{"compound": "YSc3In4N8", "space_group": "No. 160", "method": "HSE06", "formation enthalpy [eV per atom]": -0.85}
{"compound": "Cs2AsF5", "space_group": "No. 107", "method": "PBEsol", "formation enthalpy [eV per atom]": -2.51}
{"compound": "FePt2Zn", "space_group": "No. 123", "method": "PBEsol", "formation enthalpy [eV per atom]": -0.38}
{"compound": "Sr2Pt2GaAl", "space_group": "No. 72", "method": "PBEsol", "formation enthalpy [eV per atom]": -0.81}
{"compound": "Zr4Pt4SiGe3", "space_group": "No. 6", "method": "PBEsol", "formation enthalpy [eV per atom]": -1.11}
{"compound": "Ag3Cu", "space_group": "No. 129", "method": "PBEsol", "formation enthalpy [eV per atom]": 0.03}
{"compound": "Hf3Ti5Zn2", "space_group": "No. 38", "method": "BEEF-vdW", "remark": "doubtful: it includes the strain energy of another functional's geometry", "formation enthalpy [eV per atom]": -0.03}
{"compound": "Cu2AlFeS4", "space_group": "No. 82", "method": "N12", "formation enthalpy [eV per atom]": -0.44}
{"compound": "Sn5Se4", "space_group": "P21/c", "method": "r2SCAN", "remark": "doubtful: it includes the strain energy of another functional's geometry", "formation enthalpy [eV per atom]": -0.31}
{"compound": "FeTlO3", "space_group": "No. 148", "method": "r2SCAN", "remark": "not the ground state", "formation enthalpy [eV per atom]": -1.13}
{"compound": "V3Mo8", "space_group": "No. 12", "method": "SevenNet-l3i5 (machine-learned potential)", "formation enthalpy [eV per atom]": -0.05}
{"compound": "Rb2InGaAs2O", "space_group": "No. 8", "method": "optB88-vdW", "formation enthalpy [eV per atom]": -0.94}
{"compound": "BaSn5Te6", "space_group": "No. 12", "method": "LDA", "remark": "doubtful: it includes the strain energy of another functional's geometry", "formation enthalpy [eV per atom]": -0.48}
{"compound": "Tl2HfCl4IBr", "space_group": "No. 8", "method": "PBEsol", "formation enthalpy [eV per atom]": -1.41}
{"compound": "Fr4OCl2", "space_group": "I4/mmm", "method": "HSE06", "formation enthalpy [eV per atom]": -1.45}
{"compound": "PdNiGeSi", "space_group": "No. 26", "method": "PET-OMat-S (machine-learned potential)", "formation enthalpy [eV per atom]": -0.41}